At the optB88-vdW//r2SCAN+rVV10 level, the reaction O-H* + MoCl5 → O-MoCl4* + HCl at a full inhibitor layer of benzoic acid (bound by PhCOOH + OH* → C7H5O2* + H2O; 3.4 per nm²), less one molecule per cell, on OH-terminated amorphous SiO$_{2}$ (4.1 OH nm⁻²) (cell footprint 1.45 nm²) (remark: not checked against measurements; one patch of a glass that a learned potential made; the slab has a lower form) shows a transition-state energy relative to the separated reactants of 0.27 eV, an activation barrier relative to the adsorbed state of 1.76 eV, a change in transition-state energy due to the inhibitor (inhibited − uninhibited, most favorable site on each) of 0.89 eV, an energy change of reaction from isolated reactants to adsorbed products of -0.05 eV and a reaction energy to the fully separated products, referenced to the separated reactants of 0.05 eV.

At the rev-vdW-DF2//r2SCAN+rVV10 level, the reaction MoCl5 → MoCl4* + Cl* at a full inhibitor layer of benzaldehyde (bound by benzaldehyde → benzaldehyde*; 2.2 per nm²), less one molecule per cell, on bare TiN(100) (1.78 nm² cell) (remark: not checked against measurements; an unconfirmed saddle; its electronic state is in doubt; other bonds change too; the inhibitors move aside, over an unknown barrier) shows a transition-state energy relative to the separated reactants of -4.26 eV, an activation barrier relative to the adsorbed state of 0.74 eV and a change in transition-state energy due to the inhibitor (inhibited − uninhibited, most favorable site on each) of 0.57 eV.

According to r2SCAN+rVV10, the reaction Co(iPr-amd)2 → C16H33CoN4* + H* (by C-H scission; Co(iPr-amd)2 = bis(N,N'-diisopropylacetamidinato)cobalt) on Ru (0001), bare (cell footprint 1.57 nm²) (remark: this method missed its lab check on barriers) has a transition-state energy relative to the separated reactants of -3.88 eV.

According to rev-vdW-DF2//r2SCAN+rVV10, the reaction Ru(tmm)(CO)3 → Ru(tmm)(CO)2* + CO (Ru(tmm)(CO)3 = tricarbonyl(trimethylenemethane)ruthenium) at a full inhibitor layer of bis(dimethylamino)dimethylsilane (bound by SiMe2(NMe2)2 + H* → SiC4H12N* + C2H7N; 2.0 per nm²) on a-MoO$_{3}$ with 4.1 OH/nm² (Mo native oxide model) (cell footprint 1.46 nm²) (remark: not checked against measurements; a structure isn't fully relaxed; from a constrained structure, not a true saddle; one patch of a glass that a learned potential made) has a transition-state energy relative to the separated reactants of 1.57 eV, an activation barrier relative to the adsorbed state of 2.01 eV and a change in transition-state energy due to the inhibitor (inhibited − uninhibited, most favorable site on each) of 0.71 eV.

At the ωB97M-V//r2SCAN+rVV10 level, the reaction O-H* + HfCpCl3 → O-HfCl3* + CpH (HfCpCl3 = trichloro(cyclopentadienyl)hafnium) at a full inhibitor layer of aniline (bound by aniline + OH* → C6H6N* + H2O; 4.2 per nm²) on OH-terminated amorphous HfO$_{2}$ (6.7 OH nm⁻²) (cell footprint 1.19 nm²) (remark: not checked against measurements; a surface atom is drawn up, over an unknown barrier; from a constrained structure, not a true saddle; one patch of a glass that a learned potential made; the inhibitors move aside, over an unknown barrier) shows a transition-state energy relative to the separated reactants of 3.41 eV, an activation barrier relative to the adsorbed state of 4.10 eV and a change in transition-state energy due to the inhibitor (inhibited − uninhibited, most favorable site on each) of 4.54 eV.

According to rev-vdW-DF2//r2SCAN+rVV10, the reaction MoCl5 → MoCl4* + Cl* at a full inhibitor layer of butyltrihydroxysilane (bound by Si(nBu)(OH)3 → SiC4H11O3* + ½ H2; 5.2 per nm²) on bare Mo(110) (1.54 nm² cell) (remark: not checked against measurements; includes a rearrangement of the surface; the inhibitors move aside, over an unknown barrier; the reference layer relaxed to a lower form; the top may be a constrained point on the way into the layer) has a transition-state energy relative to the separated reactants of 2.14 eV.

At the r2SCAN+rVV10 level, the reaction Ru(tmm)(CO)3 → Ru(tmm)(CO)2* + CO* (Ru(tmm)(CO)3 = tricarbonyl(trimethylenemethane)ruthenium) at a full inhibitor layer of butanethiol (bound by BuSH → C4H9S* + ½ H2; 5.9 per nm²) on Cu (100), bare (cell footprint 1.01 nm²) (remark: not checked against measurements; a higher saddle may lie on the way; a surface atom is drawn up, over an unknown barrier; an unconfirmed saddle) shows a transition-state energy relative to the separated reactants of 2.84 eV, an activation barrier relative to the adsorbed state of 3.21 eV and a change in transition-state energy due to the inhibitor (inhibited − uninhibited, most favorable site on each) of 4.08 eV.

According to HSE06-D3(BJ)//r2SCAN+rVV10, the reaction O-H* + MoO2(acac)2 → O-MoO2(acac)* + Hacac (MoO2(acac)2 = bis(acetylacetonato)dioxomolybdenum) on hydroxylated monoclinic ZrO$_{2}$(-111) with 4.5 bridging OH nm⁻² (cell footprint 1.33 nm²) (remark: r2SCAN+rVV10 missed its lab check on barriers) has a transition-state energy relative to the separated reactants of -1.32 eV.

According to r2SCAN+rVV10, the reaction [C9H21NO3Si]H* + Ru(EtCp)2 → [C9H21NO3Si]Ru(EtCp)* + EtCpH (Ru(EtCp)2 = bis(ethylcyclopentadienyl)ruthenium) at a full inhibitor layer of (3-aminopropyl)triethoxysilane (bound by APTES → SiC9H22NO3* + H*; 1.7 per nm²), less one molecule per cell, on a-Si$_{3}$N$_{4}$ surface bearing 4.3 NH$_{2}$ groups and 4.3 NH groups per nm² (cell footprint 1.16 nm²) (remark: not checked against measurements; its edge-sharing tetrahedra may be unusually reactive; one patch of a glass that a learned potential made; the slab has a lower form) has a transition-state energy relative to the separated reactants of 2.14 eV, an activation barrier relative to the adsorbed state of 3.34 eV, an energy change of reaction from isolated reactants to adsorbed products of 1.75 eV and a reaction energy to the fully separated products, referenced to the separated reactants of 2.44 eV.

According to optB88-vdW//r2SCAN+rVV10, the reaction O-[C8H11O2Si]* + MoCl5 → O-MoCl4* + [C8H11O2Si]Cl at a full inhibitor layer of trimethoxy(phenyl)silane (bound by SiPh(OMe)3 + H* → SiC8H11O2* + CH4O; 1.8 per nm²) on OH-terminated amorphous Al$_{2}$O$_{3}$ (7.2 OH nm⁻²) (cell footprint 1.11 nm²) (remark: not checked against measurements; an unconfirmed saddle; one patch of a glass that a learned potential made; the slab has a lower form) has a transition-state energy relative to the separated reactants of -0.10 eV and an activation barrier relative to the adsorbed state of 0.98 eV.

According to rev-vdW-DF2//r2SCAN+rVV10, the reaction Ru(acac)2(CO)2 → Ru(acac)2(CO)* + CO (Ru(acac)2(CO)2 = bis(acetylacetonato)dicarbonylruthenium) on OH-terminated amorphous TiO$_{2}$ (4.1 OH nm⁻²) (cell footprint 1.46 nm²) (remark: r2SCAN+rVV10 missed its lab check on barriers; one patch of a glass that a learned potential made) has a transition-state energy relative to the separated reactants of 0.66 eV and a largest on-path barrier, referenced to a local minimum along the path of 1.84 eV.

At the r2SCAN+rVV10 level, the reaction Ru(EtCp)2 → C14H17Ru* + H* (by C-H scission; Ru(EtCp)2 = bis(ethylcyclopentadienyl)ruthenium) at a full inhibitor layer of aniline (bound by aniline → C6H6N* + ½ H2; 2.7 per nm²) on W (110), bare (cell footprint 1.48 nm²) (remark: not checked against measurements; the inhibitors move aside, over an unknown barrier) shows a transition-state energy relative to the separated reactants of 0.43 eV, an activation barrier relative to the adsorbed state of 1.46 eV, a change in transition-state energy due to the inhibitor (inhibited − uninhibited, most favorable site on each) of 4.46 eV and an energy change of reaction from isolated reactants to adsorbed products of -0.60 eV.

According to r2SCAN+rVV10, the reaction O-H* + Ru(tmm)(CO)3 → O-Ru(CO)3(tmm·H)* (Ru(tmm)(CO)3 = tricarbonyl(trimethylenemethane)ruthenium) at a full inhibitor layer of (dimethylamino)trimethylsilane (bound by SiMe3(NMe2) + H* → SiC3H9* + C2H7N; 2.3 per nm²), less one molecule per cell, on hydroxylated rutile SnO$_{2}$(110) (4.7 terminal and 4.7 bridging OH per nm²) (cell footprint 1.29 nm²) (remark: not checked against measurements; sensitive to the slab's thickness) has a transition-state energy relative to the separated reactants of 0.71 eV, an activation barrier relative to the adsorbed state of 1.43 eV, a change in transition-state energy due to the inhibitor (inhibited − uninhibited, most favorable site on each) of 0.06 eV and an energy change of reaction from isolated reactants to adsorbed products of -0.57 eV.

At the rev-vdW-DF2//r2SCAN+rVV10 level, the reaction O-H* + MoF6 → O-MoF5* + HF (with that O pulled off the surface in the product's settled form) on OH-terminated amorphous InGaZnO$_{4}$ (6.9 OH nm⁻²) (cell footprint 1.16 nm²) (remark: r2SCAN+rVV10 missed its lab check on barriers; one patch of a glass that a learned potential made; other bonds change too; the slab has a lower form) shows a transition-state energy relative to the separated reactants of -0.77 eV.